Within GGA-PBEsol, a SrMg₂Bi₂(112̄0) slab (P3̄m1, No. 164) (4.8 Å film) is found to have an ionization potential of 4.4 eV.
In substituting for Cd in MgCdSSe (P3m1) (1 in 9) was studied in GGA-PBEsol, where its lattice constant a equals 4.194 Å, its lattice constant c equals 6.728 Å, its mean distance from the doped site to its 4 nearest neighbours equals 2.608 Å and its change in volume per atom equals 1.063 %.
a TeSe(100) slab (C2, No. 5) (11.0 Å film) was studied in GGA-PBEsol (remark: doubtful: it includes the strain energy of another functional's geometry), where its surface energy equals 0.5 J/m².
Within GGA-PBE, Sc₂AlN₃ (C2/m, No. 12) is found to have a bulk modulus of 207 GPa.